Q: What does DFT (PBE) give for the (100) surface of KH2N (space group P42/ncm) (12.4 Å film)?
A: The E_vac − E_CBM is 1.45 eV.

Q: What does DFT-LDA give for Sb_Ge (next to 4 Si) in ordered Si0.5Ge0.4Sn0.1 (space group R3m) (with 8.33% antimony)?
A: The DOS within ~0.4 eV of EF is 0.173 states/eV per atom.

Q: What does DFT (PBE) give for the GdFeO3-type barium zirconium sulfide (001) surface (7.0 Å thick film)?
A: The VBM depth below vacuum is 5.93 eV.

Q: What does DFT (PBEsol) give for neutral H_i in tantalum disilicide (space group P3112) (simulation box of 27 atoms)?
A: The max. displacement of host atoms is 0.146 Å.

Experiment gives Si (Fd-3m) a band gap of 1.11 eV (300 K).
Q: What does HSE03 give for diamond cubic silicon?
A: The theoretical Eg is 1.02 eV.

Task: estimate the RPBE result for niobium disulfide (space group I41/amd).
Answer: DOS within ~0.2 eV of EF 0.367 states/eV per atom

Task: estimate the DFT (PBEsol) result for neutral Sb_S in a sheet of GeSb2STe3 (28-atom cell, chemical potentials of the pure elements).
Answer: formation enthalpy 1.15 eV

Q: What does revTPSS give for GeZrO4 (space group P4/nbm)?
A: The theoretical Eg is 3.62 eV.